Computed values

PET-MAD-S 1.6 (machine-learned potential) predicts that scandium tantalate (space group P21) (uniaxial [100] strain of -0.5%) has an energy relative to the unstrained cell of 0.227 meV/atom and a uniaxial stress, positive in tension of -1.330 GPa.